## monoclinic Ti9In3O2 (titanium indium oxide) in C2
r2SCAN meta-GGA results
number of 2p electrons per oxygen atom in filled states: 4.9
occupied O 2p band center relative to the Fermi level: -7.36 eV

## VRu3Ga2 in P4/mmm
r2SCAN meta-GGA results
number of 4p electrons per gallium atom in filled states: 2.1
occupied Ga 4p band center relative to the Fermi level: -4.05 eV